[r2SCAN] CdTe:N (F-43m, N_N = 4.5×10²⁰ cm⁻³, 3.12% of Te sites), periodic doping, neutral charge state, lattice vectors held at pristine r2SCAN+rVV10 values, SOC off (remark: the same calculation in HSE06 missed its lab check): theoretical change in the band gap on doping (between the host-like band edges) = -0.219 eV
[r2SCAN] non-crystalline Ga-Zn oxide of metal composition Ga:Zn = 5:1, Ga atom (bonded to 5 O; 3.93 Å from the defect) at an O vacancy (charge +2; the missing O was bonded to 2 Ga and 1 Zn; nearest metals Ga at 2.0 Å, Ga at 2.1 Å, Zn at 2.5 Å, Ga at 3.6 Å and Zn at 3.7 Å) (remark: such values missed their lab check; a learned potential made the glass): quadrupole coupling C_Q of ⁷¹Ga = 13.7 MHz, field-gradient asymmetry η = 0.27
[r2SCAN+rVV10] acetylacetone (enol) adsorbed on GaN(10-10), with one F on each top Ga and one H on each top N, not dissociated, surface concentration 1.01E14 cm-2: net Bader charge on the adsorbate = 0.04 e, vacuum level shift on adsorption = -1.09 eV
[harmonic transition-state theory on r2SCAN+rVV10//rev-vdW-DF2] reaction Rh(C2H4)2(acac)* → Rh(CH3C(O)CHC(CH2)O)(C2H4)2* + H* on Rh(211) precovered with 7.9 NH per nm², 1.78 nm² cell, acac: acetylacetonate (remark: the same calculation in rev-vdW-DF2 missed its lab check on clean surfaces' barriers; the slab's lower magnetic state isn't used; may be too fast, as any rise to the separated fragments isn't counted): log10 of the forward rate constant in s⁻¹ (200 °C) = -1.4, log10 of the forward rate constant in s⁻¹ (300 °C) = 0.9, log10 of the forward rate constant in s⁻¹ (400 °C) = 2.6, log10 of the reaction probability per collision from the gas (300 °C, if the layer doesn't block it) = -4.1
[r2SCAN on r2SCAN+rVV10 geometries] O vacancy at the 180° domain wall on (100) in polar orthorhombic (Pca2₁) ZrO2, tetragonal pattern reversed, polar layers in register, charge 0, defect at (0.25, 0.25, 0.25) in the non-polar parent cell, 4-fold O site, one defect per 51 Å² of wall, wall moving with O crossing the cation plane (remark: not checked against measurements): barrier for the wall to step through the defect (easier direction) = 0.052 eV, barrier for the wall to step through the defect (harder direction) = 0.169 eV, highest overall climb for the wall to pass the defect (easier direction) = 0.184 eV, highest overall climb for the wall to pass the defect (harder direction) = 0.189 eV, barrier for the same area of wall without the defect = 0.071 eV
[HSE06 ΔSCF on r2SCAN+rVV10 geometries] bare MgO(100), F atom (bonded to 5 Mg of the surface) of reacted hexafluorobutadiene (split into C4F5 (on Mg and O) and F (on Mg)), coverage 0.71 per nm² (remark: not checked against measurements; other products may be lower): core-level F 1s binding-energy shift (relative to F bonded to C in gaseous C4F6, F-C 1.31 Å) = -4.73 eV
[r2SCAN] AlAs (F-43m), perfect screw dislocation, Burgers vector 1/2⟨110⟩, line along ⟨110⟩, core structure: glide set, reconstructed with a double period, dipole array with cores 20 Å apart (remark: this method missed its lab check; the lowest core is split in two, so its energy depends on the cell; the structures' cores lie at unlike spacings): core energy above that of the lowest structure in r2SCAN = 0.047 eV/Å
[transition-state theory with Eckart tunneling on PW6B95-D3(BJ)//ωB97X-D3(BJ)] the gas-phase oxidative addition Co(CO)3 + CH4 → CoH(CH3)(CO)3 (remark: the same calculation in ωB97M-V missed its lab check on rates; may be far slower at low pressure): log10 of the rate constant in cm³ molecule⁻¹ s⁻¹ (100 °C, high-pressure limit) = -26.4, log10 of the rate constant in cm³ molecule⁻¹ s⁻¹ (200 °C, high-pressure limit) = -23.4, log10 of the rate constant in cm³ molecule⁻¹ s⁻¹ (300 °C, high-pressure limit) = -21.4, log10 of the rate constant in cm³ molecule⁻¹ s⁻¹ (400 °C, high-pressure limit) = -19.9
[DD-PBE0 on HSE06 geometries] 3C-SiC (F-43m), vacancy–nitrogen defect pair (Vac_{Si}–N_{C}), 3C polytype, charge -1, spin 1, about C3v symmetry, nucleus: N with 3 Si at 1.77 Å, part of the defect, 3.43 Å from the atom with the most spin: isotropic ¹⁴N hyperfine coupling a = -1.37 MHz, axial ¹⁴N hyperfine coupling b (A∥ = a + 2b) = -0.02 MHz, quadrupole coupling eQVzz/h of ¹⁴N = -2.83 MHz, net spin on the atom (in its Voronoi cell) = 0.003 electrons
[DD-PBE0 on HSE06 geometries] bixbyite In2O3 (Ia-3), vanadium dopant on an indium site, charge 0, spin 1, on the In site with 6 O at a mean 2.19 Å, about C2 symmetry, nucleus: In with 6 O at 2.13 to 2.24 Å, 3.82 Å from the atom with the most spin, mean of 2 alike: quadrupole coupling eQVzz/h of ¹¹⁵In = 140 MHz, net spin on the atom (in its Voronoi cell) = 0.001 electrons
[ωB97M-V/SMD//B3LYP-D4 with no outer waters] aqueous conversion of [Ge(H3SiO4)2(OH)4]²⁻ (octahedral, singlet, ligand bound by 2 O, protonated at O ×6) to [Ge(H2SiO4)2(OH)2]²⁻ (trigonal bipyramidal, singlet, ligand bound by 3 O, protonated at O ×4), balanced by liquid water; ligand, in any protonation state: silicate (remark: not checked against measurements): standard Gibbs energy change at 25 °C = 10.9 kJ/mol
[HSE06 ΔSCF on r2SCAN+rVV10 geometries] bare Ge(100), with buckled dimers (p(2×2)), O atom (bonded to 2 O) of intact adsorbed O3, coverage 0.78 per nm² (remark: at best metastable, as a reacted form is lower; less sure, as electrons probably drifted into a level that the hole pulls down): core-level O 1s binding energy (from the vacuum level of the adsorbate-free surface, calibrated to one measured line) = 538.01 eV
[LAK on r2SCAN geometries] non-crystalline In-Ga oxide of metal composition In:Ga = 1:2, Ga atom (neighbours O at 1.80, 1.93 and 1.97 Å; nearest metal Ga at 2.90 Å; 1.71 Å from the defect) with the most spin in its sphere at an O vacancy with one H 2.4 Å away (charge 0; as H on metal; the missing O was bonded to 2 In and 1 Ga; the metals nearest to the vacant site are Ga at 1.7 Å, In at 2.0 Å, In at 2.6 Å, In at 3.1 Å and Ga at 3.5 Å) (remark: not checked against measurements; a learned potential made the glass; the isotropic part lacks core polarization; this form is never the stable one in HSE06): isotropic ⁶⁹Ga hyperfine coupling = 3509 MHz, principal ⁶⁹Ga hyperfine value (smallest in size) = 3427 MHz, principal ⁶⁹Ga hyperfine value (middle in size) = 3428 MHz, principal ⁶⁹Ga hyperfine value (largest in size) = 3672 MHz
[LC-ωPBE-D3(BJ)/SMD//B3LYP-D4] H3PO4 attack on a Zr(OH)3-OZr(OH)3 cluster representing ZrO2 with Zr–O bond rupture in aqueous medium, no further explicit waters, etchant at 1 mol/L, a path on which the metal first binds the new group (remark: this method missed its lab check; includes the metal's uptake of water; the metal may hold too few waters; forms with a further bridge, which can be much lower, were left out): Gibbs energy of the fourth intermediate relative to the separated reactants (with the bond whole and a new group other than water on the metal, 25 °C) = -80.5 kJ/mol, Gibbs energy of the fifth transition state relative to the separated reactants (Zr-O breaks, 25 °C) = -41.3 kJ/mol, Gibbs energy of the product complex relative to the separated reactants (25 °C) = -47.5 kJ/mol
[ωB97X-D3(BJ)] insertion reaction In(CH3)3 + SiHCl → In(SiHClCH3)(CH3)2 in the gas phase: Hirshfeld charge on the In in the product = 0.49 e, Hirshfeld charge on the Si in the product = 0.18 e
[RPBE on r2SCAN geometries] cubic RuTi (Pm-3m), manganese diffusing by the vacancy mechanism, Ru-site species + V_Ru pair, chemical-potential range cut off by elemental precipitation or spontaneous vacancies, stability against other compounds not imposed (remark: the same calculation in r2SCAN missed its lab check; an upper bound; diffusion in real samples may be far faster): activation energy of diffusion with equilibrium vacancies (Ru-rich) = 6.44 eV, activation energy of diffusion with equilibrium vacancies (Ti-rich) = 4.95 eV
[rev-vdW-DF2] SiF3 adsorbed on the Si-terminated Mo3Si(110) surface precovered with 14.8 Si atoms/nm², slab area 1.35 × 10⁻¹⁴ cm² per cell (remark: the surface itself rearranges; the layer has a lower arrangement that the search missed): shortest bond from adsorbate Si to surface Si = 2.33 Å, longest F-Si bond length within the adsorbate = 1.60 Å
[PBEsol] rhombohedral Ga2O3 (R-3c), corundum prototype, shear system (0001)[1-100], all other strains free to relax: true shear stress (at 1.4% shear strain) = 1.10 GPa, true shear stress (at 3.5% shear strain) = 2.68 GPa, true shear stress (at 7% shear strain) = 5.13 GPa, true shear stress (at 10.5% shear strain) = 7.16 GPa, true shear stress (at 14% shear strain) = 8.62 GPa, true shear stress (at 17.5% shear strain) = 9.36 GPa
[r2SCAN ΔSCF on r2SCAN+rVV10 geometries] pristine Al(111), O atom (bonded to H and C, and to Al of the surface) of intact adsorbed hexafluoroacetylacetone (enol), coverage 0.91 × 10¹⁴ cm⁻² (remark: its lab check passed, but had no case like this): core-level O 1s binding energy (from the Fermi level, calibrated to one measured line) = 533.86 eV
[PBEsol] palladium at the coincidence-lattice interface between the (110) face of Mo and the (001) face of TiN, solute coverage 1 atom per 0.84 nm², 12:10 coincidence cell, 26.2° rotation, TiN strained -1.9% and -4.1% (remark: the same calculation in r2SCAN missed its lab check; an idealized interface, with no sites tried inside the TiN; the fracture surfaces are metastable): Rice-Wang change in the work of separation per solute atom (negative if embrittling) (solute on the TiN fracture surface) = 2.18 eV
[HSE06] low-density amorphous InGaZnO4 (4.75 g/cm³), O vacancy with one H 3.1 Å away (charge 0; as H on metal; the missing O was bonded to 1 In, 1 Ga and 1 Zn; the metals nearest to the vacant site are In at 1.7 Å, Zn at 2.2 Å, Zn at 3.2 Å, In at 3.4 Å and Ga at 3.4 Å) (remark: not checked against measurements; a learned potential made the glass): energy relative to the mean of the two neighbouring charge states (positive if this form is never stable) = 0.06 eV
[rev-vdW-DF2//r2SCAN+rVV10] otherwise passivated Si(001)-(2×1):H surface, reaction GeCl3* + H* → GeCl2* + HCl(g) (elimination from an adsorbed fragment; the group's Cl leaves with the other site's H) at the two atoms of one dimer (Si-GeCl3 and Si-H), simulation box cross-sectional area: 2.36 nm2 (remark: not checked against measurements; the path's product lies well above the lowest): reaction energy (to the separated products) = 2.75 eV, reaction energy (to the adsorbed products, before desorption) = 2.42 eV, desorption energy of the gaseous product = 0.32 eV
[PBEsol on HSE06 geometries] wurtzite AlN (P6_3mc), technetium dopant on an aluminum site (Tc_{Al}), charge +1, spin 1/2, about Cs symmetry, nucleus: Al with 4 N at 1.86 to 1.92 Å, 3.14 Å from the atom with the most spin, mean of 2 alike (remark: the isotropic part lacks core polarization): isotropic ²⁷Al hyperfine coupling a = 6.27 MHz, axial ²⁷Al hyperfine coupling b (A∥ = a + 2b) = 1.20 MHz
[r2SCAN+rVV10] one Co adatom at the triangular-microfaceted B step of the Ni(111) surface (remark: this method missed its lab check on metal adatoms; the adatom is metastable, as it's lower once it enters or rearranges the surface): adsorption energy at the step's foot, from the free atom (negative if bound) = -4.376 eV
[RPBE//rev-vdW-DF2] dissociation step *CH3C(O)2CHC(C)O → *CH3C(O)O + *CHC(C)O on the (100) facet of Ir: activation barrier from the adsorbed reactant = 0.70 eV
[BEEF-vdW on rescaled rev-vdW-DF2 geometries] layer of atomic O on the Si-terminated tetragonal MoSi2(112) surface, 9.7 at./nm² of O (remark: the same calculation in rev-vdW-DF2 missed its lab check on pure metals; the layer reconstructs the surface, and other reconstructions may be lower; metastable, as a structure with another adatom moved lies lower): mean adsorption energy per O atom (O taken from gaseous H2O minus H2, negative if exothermic) = -1.14 eV
[r2SCAN] alpha-Al2O3 (R-3c), zirconium–silicon defect pair (Zr_{Al}–Si_{Al}), charge state -2 (remark: such values missed their lab check, which had only other elements): initial-state Al 2p binding-energy shift from the perfect crystal (mean over 3 atoms 3.3 Å from the defect's centre) = -0.88 eV, initial-state Al 2p binding-energy shift from the perfect crystal (one atom 3.7 Å from the defect's centre) = -1.29 eV
[HSE06 ΔSCF on r2SCAN+rVV10 geometries] SiO2(101) (α-cristobalite, OSiMe3: 2.4 nm⁻², OH: 2.4 nm⁻²), O atom (in a molecule with no bond to the surface; bonded to 2 H; accepting an H bond from O, donating 2 H bonds to O) of intact adsorbed H2O, coverage 0.61 × 10¹⁴ cm⁻² (remark: its lab check passed, but had no case like this; one of several forms of this termination): core-level O 1s binding energy (from the vacuum level of the adsorbate-free surface, calibrated to one measured line) = 537.69 eV, core-level O 1s binding-energy shift (relative to the substrate's own line) = 0.46 eV
[HSE06] Si(001)–HfO2 interface, Si atom (bonded to 1 O at 1.70 Å and 2 Si at 2.41 to 2.43 Å; 3.9 Å from the defect's centre; 0.3 Å into the Si from the interface) at an O vacancy with added H (charge +1; 1.7 Å into the amorphous HfO2 from the interface) in a stack (remark: one small model of the interface; atoms move off their sites; the passivant doesn't stay bonded at the defect): intrinsic-atomic-orbital (IAO) charge of Si (ground state) = 0.46 e
[PBEsol] β-Si3N4(0001) with 6.0 NH2 and 6.0 NH per nm², band of the N-H stretch of NH bonded to two Si (one mode per cell) at the reacting site after the step N-H* + HfBr4 → N-HfBr3* + HBr, 1.5 nm² cell (remark: the product may have lower forms): mean length of the stretching bonds = 1.025 Å
[r2SCAN+rVV10] RuAl(110)/Pca2_1-Hf0.5Zr0.5O2(001)/RuAl(110) heterostructure under short-circuit boundary conditions, 8 cation planes thick, ordered alloy, CsCl-type RuAl strained to fit the film, abrupt single-domain model, polarization counted from cubic fluorite, with 1/2 H added for each outermost cation at its top interface, at the bottom electrode (remark: this method missed its lab check; includes any change in the interface's bonding): change in the electron barrier on polarization switching (pointing away from the electrode minus toward it) = -0.06 eV, effective screening length = -0.004 Å
[r2SCAN] amorphous In-Ga-Zn-O (In:Ga:Zn = 1:2:1), O atom (bonded to 1 In, 1 Ga and 1 Zn; 3.16 Å from the defect) at interstitial H (charge -1; as H on metal; nearest metals Zn at 1.6 Å, Zn at 1.8 Å, Zn at 2.9 Å, In at 3.3 Å and Ga at 3.5 Å) (remark: such values missed their lab check; a learned potential made the glass; usually not the lowest form at this charge; includes a lasting rearrangement of the glass): quadrupole coupling C_Q of ¹⁷O = 5.45 MHz, field-gradient asymmetry η = 0.35